Computed values

* 4H-SiC (space group P63mc), B on C's site next to Mg on Si's site, 4H polytype, charge -2, spin 1/2, on the quasi-cubic site of C and the quasi-cubic site of Si, about C3v symmetry, nucleus: Si with 4 C at 1.82 to 1.91 Å, 4.95 Å from the atom with the most spin, mean of 3 alike: DD-PBE0 on HSE06 geometries (remark: the isotropic part lacks core polarization) isotropic ²⁹Si hyperfine coupling a -2.83 MHz, axial ²⁹Si hyperfine coupling b (A∥ = a + 2b) -0.78 MHz